formula	symmetry	system	method	remark	result
Co	P63/mmc	N trapped at a vacancy, ferromagnetic, N next to 5 Co, including the vacancy's formation, N taken from N2 gas	PBEsol on rescaled RPBE geometries	not checked against measurements	E_sol (no ZPE) 1.71 eV; dissolution energy with RPBE zero-point correction 1.74 eV
WSi2	I4/mmm	interstitial In	PBEsol on r²SCAN geometries	not checked against measurements; may not be converged with the cell's size; a lower, disordered structure isn't counted; it pushes an atom of Si off its site	E_sol(In) vs. bulk In 8.29 eV
non-crystalline SiO2	-	one NO molecule, lowest-energy interstitial site of one cell, centre 3.14 Å from the nearest pristine host atom, shortest contact with the host N···O 2.99 Å	PBE0-D3(BJ) on r²SCAN+rVV10 geometries	not checked against measurements; a learned potential made the glass; the search can miss sites where the gas takes an electron or reacts	solution energy E_sol (gas-phase reference, negative = bound) -0.33 eV
amorphous carbon hydrogenated to 36 at.% H (model composition C96H54)	-	one CO molecule, lowest-energy interstitial site of one cell, centre 2.08 Å from the nearest pristine host atom, shortest contact with the host C···H 2.25 Å	r²SCAN+rVV10	not checked against measurements; the glass is a bond-switching model; for the intact gas, which may also react with the glass	solution energy E_sol (gas-phase reference, negative = bound) 0.13 eV; zero-point correction to the dissolution energy 0.05 eV
Si30C10O55H30 supercell representing OSG (SiCOH) with 1 terminal methyl per 3 Si	-	one NH3 molecule, lowest-energy interstitial site of one cell, centre 2.28 Å from the nearest pristine host atom, shortest contact with the host N···Si 2.06 Å	PBE0-D3(BJ) on r²SCAN+rVV10 geometries	not checked against measurements; the glass is a bond-switching model	solution energy E_sol (gas-phase reference, negative = bound) -0.50 eV
an extra Mo atom in amorphous AlN	-	charge +2, Fermi level at mid-gap, mean over cells' lowest sites	PBEsol on r²SCAN geometries	not checked against measurements; a learned potential made the glass	incorporation energy with respect to bulk Mo 3.34 eV; formation energy with μ_Mo set to the energy of an isolated Mo atom -3.78 eV
porous organosilicate glass (SiCOH) with a CH3:Si ratio of 2:3 (Si27C18O45H54 model)	-	one Ar atom, lowest-energy interstitial site of one cell, centre 2.85 Å from the nearest pristine host atom, shortest contact with the host Ar···H 2.89 Å	rev-vdW-DF2 on r²SCAN+rVV10 geometries	not checked against measurements; the glass is a bond-switching model	solution energy E_sol (gas-phase reference, negative = bound) -0.16 eV
Ir atom dissolved interstitially in amorphous Si3N4	-	charge state 0, averaged over the lowest-energy site in each cell	r²SCAN+rVV10 on r²SCAN geometries	not checked against measurements; a learned potential made the glass; the guest binds to a flaw of the glass in some cells; the glass settled further in some cells	incorporation energy with respect to bulk Ir 2.29 eV; formation energy with μ_Ir set to the energy of an isolated Ir atom -5.28 eV